clean Co(0001), surface Co atom (bonded to 9 Co, and to N of the adsorbate; 0.3 Å above the adsorbate-free surface's top heavy atom) beside intact adsorbed NMe3, θ = 1.19 nm⁻² by RPBE ΔSCF on r2SCAN+rVV10 geometries (remark: its lab check passed, but had no case like this; about the mean of a spin-split line) → ΔBE(Co 2p3/2) vs. the substrate peak -0.16 eV